DFT results

amorphous In-Ga-Zn-O (In:Ga:Zn = 1:3:2), Zn atom (bonded to 4 O at 1.89 to 2.07 Å), defect-free, quenched sample 7 by LAK on r²SCAN geometries (remark: such values missed their lab check; a learned potential made the glass) -> ⁶⁷Zn NQCC (C_Q) -18.5 MHz